DFT results

[DFT (r2SCAN)] orthorhombic yttrium scandium arsenide Y3ScAs4 [Cmmm]: stiffness coefficient c44 = 45.8 GPa, stiffness coefficient c55 = 80.8 GPa, stiffness coefficient c66 = 45.8 GPa
[r2SCAN+rVV10] hexagonal barium calcium selenide BaCa3Se4 [P6_3/mmc]: stiffness coefficient c11 = 84.5 GPa, stiffness coefficient c12 = 29.6 GPa, stiffness coefficient c13 = 31.6 GPa, stiffness coefficient c33 = 90.9 GPa, stiffness coefficient c44 = 38.2 GPa
[DFT (r2SCAN)] monoclinic intermetallic Y4RuBi [C2/c]: stiffness coefficient c11 = 84.8 GPa, stiffness coefficient c12 = 23.6 GPa, stiffness coefficient c13 = 30.5 GPa, stiffness coefficient c22 = 85.2 GPa, stiffness coefficient c23 = 32.6 GPa, stiffness coefficient c33 = 93.3 GPa
[DFT (r2SCAN)] La2MgPtO6 [P21/c]: stiffness coefficient c44 = 75.8 GPa, stiffness coefficient c55 = 66.5 GPa, stiffness coefficient c66 = 90.6 GPa, stiffness coefficient c15 = -8.9 GPa, stiffness coefficient c25 = -7.6 GPa, stiffness coefficient c35 = 10.2 GPa
[DFT (r2SCAN)] hexagonal chromium niobium sulfide CrNb4S8 [P6_3/mmc]: stiffness coefficient c11 = 212 GPa, stiffness coefficient c12 = 56.9 GPa, stiffness coefficient c13 = 29.6 GPa, stiffness coefficient c33 = 127 GPa, stiffness coefficient c44 = 57.3 GPa
[r2SCAN+rVV10] triclinic C14H6Cl2CuN2O8 [P-1]: stiffness coefficient c11 = 24.9 GPa, stiffness coefficient c12 = 11.6 GPa, stiffness coefficient c13 = 8.5 GPa, stiffness coefficient c22 = 23.1 GPa, stiffness coefficient c23 = 9.2 GPa, stiffness coefficient c33 = 36.0 GPa
[DFT (r2SCAN)] orthorhombic TlCuZrSe2S [Cmcm]: stiffness coefficient c11 = 105 GPa, stiffness coefficient c12 = 22.2 GPa, stiffness coefficient c13 = 19.0 GPa, stiffness coefficient c22 = 54.6 GPa, stiffness coefficient c23 = 23.1 GPa, stiffness coefficient c33 = 137 GPa
[DFT (r2SCAN)] monoclinic manganese tantalum selenide MnTa2Se4 [C2/m]: stiffness coefficient c11 = 128 GPa, stiffness coefficient c12 = 43.3 GPa, stiffness coefficient c13 = 40.8 GPa, stiffness coefficient c22 = 153 GPa, stiffness coefficient c23 = 63.0 GPa, stiffness coefficient c33 = 164 GPa
[r2SCAN+rVV10] trigonal zirconium tantalum telluride ZrTaTe4 [P-3m1]: stiffness coefficient c11 = 86.3 GPa, stiffness coefficient c12 = 17.0 GPa, stiffness coefficient c13 = 13.0 GPa, stiffness coefficient c33 = 39.3 GPa, stiffness coefficient c44 = 16.4 GPa, stiffness coefficient c14 = -6.1 GPa
[DFT (r2SCAN)] Ca4RhCu3 [Pmm2]: stiffness coefficient c44 = 24.8 GPa, stiffness coefficient c55 = 24.3 GPa, stiffness coefficient c66 = 25.8 GPa
[r2SCAN+U] Ca3MnFe2O8 [P21]: stiffness coefficient c46 = -1.1 GPa
[r2SCAN+rVV10] C5H14AsF3O2P2 [P-1]: stiffness coefficient c11 = 21.4 GPa, stiffness coefficient c12 = 12.0 GPa, stiffness coefficient c13 = 9.1 GPa, stiffness coefficient c22 = 28.8 GPa, stiffness coefficient c23 = 14.4 GPa, stiffness coefficient c33 = 27.3 GPa
[DFT (r2SCAN)] rhombohedral intermetallic Sc4RhAg2In [R-3m]: stiffness coefficient c11 = 141 GPa, stiffness coefficient c12 = 82.7 GPa, stiffness coefficient c13 = 57.4 GPa, stiffness coefficient c33 = 177 GPa, stiffness coefficient c44 = 32.4 GPa, stiffness coefficient c14 = -5.9 GPa
[DFT (r2SCAN)] monoclinic calcium platinum phosphide Ca2Pt6P [C2/m]: stiffness coefficient c44 = 29.5 GPa, stiffness coefficient c55 = 45.0 GPa, stiffness coefficient c66 = 76.6 GPa, stiffness coefficient c15 = 8.8 GPa, stiffness coefficient c25 = 0.4 GPa, stiffness coefficient c35 = 10.1 GPa
[DFT (r2SCAN)] orthorhombic Sc2TiNiIr2Al3 [Amm2]: stiffness coefficient c11 = 177 GPa, stiffness coefficient c12 = 132 GPa, stiffness coefficient c13 = 111 GPa, stiffness coefficient c22 = 202 GPa, stiffness coefficient c23 = 125 GPa, stiffness coefficient c33 = 230 GPa
[r2SCAN+rVV10] orthorhombic yttrium aluminum carbide YAlC [Cmcm]: stiffness coefficient c44 = 30.3 GPa, stiffness coefficient c55 = 93.7 GPa, stiffness coefficient c66 = 114 GPa
[DFT (r2SCAN)] hexagonal intermetallic PdPtZn3Sn2 [P6_3/mmc]: stiffness coefficient c11 = 165 GPa, stiffness coefficient c12 = 100 GPa, stiffness coefficient c13 = 75.4 GPa, stiffness coefficient c33 = 191 GPa, stiffness coefficient c44 = 38.7 GPa
[DFT (r2SCAN)] Ga2AlCrS6 [C2/c]: stiffness coefficient c11 = 140 GPa, stiffness coefficient c12 = 46.6 GPa, stiffness coefficient c13 = 51.4 GPa, stiffness coefficient c22 = 154 GPa, stiffness coefficient c23 = 57.9 GPa, stiffness coefficient c33 = 159 GPa
[DFT (r2SCAN)] monoclinic yttrium scandium hafnium nitride Y2ScHfN4 [P2/m]: stiffness coefficient c11 = 404 GPa, stiffness coefficient c12 = 101 GPa, stiffness coefficient c13 = 106 GPa, stiffness coefficient c22 = 406 GPa, stiffness coefficient c23 = 107 GPa, stiffness coefficient c33 = 420 GPa
[DFT (r2SCAN)] BaCuScSeS2 [Cmcm]: stiffness coefficient c11 = 129 GPa, stiffness coefficient c12 = 41.2 GPa, stiffness coefficient c13 = 22.9 GPa, stiffness coefficient c22 = 92.3 GPa, stiffness coefficient c23 = 26.9 GPa, stiffness coefficient c33 = 118 GPa
[r2SCAN+rVV10] monoclinic BaAs2P [C2/m]: stiffness coefficient c46 = -4.8 GPa
[r2SCAN+rVV10] monoclinic Y6Bi2SbSe3 [C2/m]: stiffness coefficient c11 = 166 GPa, stiffness coefficient c12 = 24.2 GPa, stiffness coefficient c13 = 27.1 GPa, stiffness coefficient c22 = 125 GPa, stiffness coefficient c23 = 65.8 GPa, stiffness coefficient c33 = 124 GPa
[DFT (r2SCAN)] Co5Ni [Amm2]: stiffness coefficient c11 = 426 GPa, stiffness coefficient c12 = 123 GPa, stiffness coefficient c13 = 136 GPa, stiffness coefficient c22 = 373 GPa, stiffness coefficient c23 = 191 GPa, stiffness coefficient c33 = 343 GPa
[DFT (r2SCAN)] triclinic Hf2ON2 [P1]: stiffness coefficient c44 = 108 GPa, stiffness coefficient c55 = 105 GPa, stiffness coefficient c66 = 105 GPa, stiffness coefficient c14 = 1.5 GPa, stiffness coefficient c15 = 1.6 GPa, stiffness coefficient c16 = 0.4 GPa
[DFT (r2SCAN)] orthorhombic vanadium iron arsenide VFeAs2 [Pmn2_1]: stiffness coefficient c44 = 94.5 GPa, stiffness coefficient c55 = 84.7 GPa, stiffness coefficient c66 = 124 GPa
[r2SCAN+rVV10] monoclinic PdH2S4O14 [P2_1/c]: stiffness coefficient c46 = 1.8 GPa
[DFT (r2SCAN)] tetragonal intermetallic VNi2Pd [I4/mmm]: stiffness coefficient c11 = 279 GPa, stiffness coefficient c12 = 197 GPa, stiffness coefficient c13 = 170 GPa, stiffness coefficient c33 = 297 GPa, stiffness coefficient c44 = 129 GPa, stiffness coefficient c66 = 124 GPa
[DFT (r2SCAN)] hexagonal calcium copper gallium silicide Ca3CuGa3Si2 [P-62m]: stiffness coefficient c11 = 110 GPa, stiffness coefficient c12 = 41.6 GPa, stiffness coefficient c13 = 33.3 GPa, stiffness coefficient c33 = 140 GPa, stiffness coefficient c44 = 59.8 GPa
[DFT (r2SCAN)] α-PbF2: stiffness coefficient c44 = 5.7 GPa, stiffness coefficient c55 = 17.1 GPa, stiffness coefficient c66 = 30.5 GPa
[DFT (r2SCAN)] orthorhombic intermetallic TiPd2Zn [Pmmn]: stiffness coefficient c11 = 285 GPa, stiffness coefficient c12 = 95.5 GPa, stiffness coefficient c13 = 122 GPa, stiffness coefficient c22 = 280 GPa, stiffness coefficient c23 = 131 GPa, stiffness coefficient c33 = 275 GPa
[r2SCAN+U] triclinic Cu3Fe4(PO4)6 [P-1]: stiffness coefficient c45 = -1.2 GPa, stiffness coefficient c46 = 0.8 GPa, stiffness coefficient c56 = 8.8 GPa
[r2SCAN+U] rhombohedral BaCo(SeO4)2 [R-3]: stiffness coefficient c11 = 113 GPa, stiffness coefficient c12 = 38.1 GPa, stiffness coefficient c13 = 36.5 GPa, stiffness coefficient c33 = 61.9 GPa, stiffness coefficient c44 = 36.3 GPa, stiffness coefficient c14 = 12.9 GPa